r2SCAN run on Ta self-diffusion in bulk bcc Ta (remark: this method missed its lab check) finished: energy of formation of a Ta vacancy = 3.07 eV, energy required to form a Ta self-interstitial = 4.92 eV